1. second transition state in the aqueous cleavage of the Ge-F bond of [GeF4-F]⁻ by water (helped by HF), 3 further explicit waters, etchant at 1 mol/L, associative path; at this point: Ge-F breaks and 4 H transfers: ωB97M-V/SMD//B3LYP-D4 Wiberg bond order between the central Ge and the leaving F 0.09, IAO charge on the central Ge atom 1.89 e, charge of the departing F atom in the intrinsic atomic orbital basis -0.55 e
2. the first transition state in the aqueous cleavage of the Ge-F bond of Ge(OH)3-F by OH⁻, 3 further explicit waters, etchant at 1 mol/L, associative path; at this point: Ge-O forms and 2 H transfers: ωB97M-V/SMD//B3LYP-D4 Wiberg bond order between the central Ge and the leaving F 0.58, IAO charge on the central Ge atom 1.79 e, charge of the departing F atom in the intrinsic atomic orbital basis -0.60 e, Ge-O WBO (bond being formed) 0.09